Simulation summary

CaWO4 in I41/a was studied in HSE06, with r²SCAN's spin-orbit correction, where its theoretical band gap in the photodiode equals 5.78 eV.
Within Boltzmann equation in the hybrid HSE06, with Re's mass set to 72, Al2ReSi in P4_2/mnm (temperature: 300, mass of: Re, mass: 72.0) is found to have a share of the lattice thermal conductivity that is tunnelling between modes at 300 K by the Boltzmann equation in HSE06, with one element's mass changed of 1.82 %, a share of the heat-carrying phonons' scattering that is by four-phonon collisions at 300 K by the Boltzmann equation in HSE06, with one element's mass changed of 3.5 %, a free path beyond which half of the heat is carried at 300 K by the Boltzmann equation in HSE06, with one element's mass changed of 108.5 nm, a lattice thermal conductivity along a at 300 K by the Boltzmann equation in HSE06, with one element's mass changed of 16.13 W/(m K), a lattice thermal conductivity along b at 300 K by the Boltzmann equation in HSE06, with one element's mass changed of 16.13 W/(m K) and a lattice thermal conductivity along c at 300 K by the Boltzmann equation in HSE06, with one element's mass changed of 13.69 W/(m K).
PdFe2 in P4/nmm was studied in r2SCAN, where its shear modulus equals 59 GPa and its Young's modulus equals 158 GPa.
CdBaSiS4 in Ama2 was studied in r²SCAN+rVV10, for one domain at 0 K, where its size of the longitudinal piezoelectric coefficient d along c equals 1.6 pC/N.
Within Boltzmann equation in PET-MAD, on a structure that the potential relaxed and DFT didn't, Mg2ZnSb6 in I4122 (temperature: 300) is found to have a mean lattice thermal conductivity at 300 K by the Boltzmann equation in a learned potential of 1.88 W/(m K), a lattice thermal conductivity in its best direction at 300 K by the Boltzmann equation in a learned potential of 2.21 W/(m K), a lattice thermal conductivity in its worst direction at 300 K by the Boltzmann equation in a learned potential of 1.72 W/(m K), a ratio of the best direction's lattice thermal conductivity to the worst's at 300 K by the Boltzmann equation in a learned potential of 1.29, a mean lattice thermal conductivity with one isotope of each element at 300 K by the Boltzmann equation in a learned potential of 1.90 W/(m K) and a mean width of the phonons, as a share of their frequency, at 300 K by the Boltzmann equation in a learned potential of 1.89 %.
The (211) face of TcW3 in Fm-3m was studied in r2SCAN, where its work function equals 4.35 eV.
Within r2SCAN, Ta2Al2BeO9 in Cc is found to have a density of 6.82 g/cm³, an energy above competing phases of 62 meV/atom and a cohesive energy of 6.86 eV/atom.
Sn2As5 in C2/m (temperature: 300) was studied in HSE06, where its lattice thermal conductivity in its best direction at 300 K by the Boltzmann equation in HSE06 equals 16.53 W/(m K), its mean lattice thermal conductivity with one isotope of each element at 300 K by the Boltzmann equation in HSE06 equals 7.15 W/(m K), its share of the heat-carrying phonons' scattering that is by four-phonon collisions at 300 K by the Boltzmann equation in HSE06 equals 10.3 %, its free path beyond which half of the heat is carried at 300 K by the Boltzmann equation in HSE06 equals 41.6 nm, its lattice thermal conductivity along a at 300 K by the Boltzmann equation in HSE06 equals 2.77 W/(m K) and its lattice thermal conductivity along b at 300 K by the Boltzmann equation in HSE06 equals 16.53 W/(m K).
HfCu2O4 in I4_1/a was studied in r²SCAN+U, where its shear modulus equals 88 GPa and its Young's modulus equals 234 GPa.
Experiment gives VB2 (P6/mmm) a linear thermal expansion coefficient of 7.6 10⁻⁶/K (300 to 1300 K). Within r²SCAN, quasi-harmonic to first order, AlB2-type VB2 is found to have a mean linear thermal expansion at 300 K by r2SCAN of 6.0 10⁻⁶/K, a mean linear thermal expansion from 300 to 1000 K by r2SCAN of 8.1 10⁻⁶/K, a mean Grüneisen parameter at 300 K by r2SCAN of 1.55 and a thermal pressure coefficient at 300 K by r2SCAN of 5.04 MPa/K.
Within perturbation theory (r²SCAN), Co3Nb2MgSb3 in Imm2 (temperature: 600, bands: hse06, carriers: holes, doping: 19) is found to have an electronic permittivity, as AMSET was given it of 18.9.
Within r²SCAN+U, Cr12O19 in R-3 is found to have a density of 4.49 g/cm³.
In3NaRb2Te6 in P-3m1 was studied in r²SCAN+rVV10, where its shear modulus equals 17 GPa and its Young's modulus equals 44 GPa.
MgBe2Cl6 in I-42d was studied in r2SCAN, where its lattice thermal conductivity in its best direction at 300 K by the Boltzmann equation in r2SCAN equals 1.26 W/(m K).
VPbO3 in Imma was studied in r²SCAN+U, where its shear modulus equals 21 GPa and its Young's modulus equals 55 GPa.
kesterite SnCdAg2S4 was studied in r²SCAN+rVV10, where its shear modulus equals 12 GPa and its Young's modulus equals 34 GPa.